Computed values

GGA-PBEsol run on S at the Σ7 (0001) twist grain boundary in hcp Ru, 0.75 solute atoms per nm² (remark: the same calculation in r2SCAN missed its lab check) finished: segregation energy at the most favorable segregation site, referenced to the lowest-energy bulk Ru site (negative means segregation is favorable) = -1.46 eV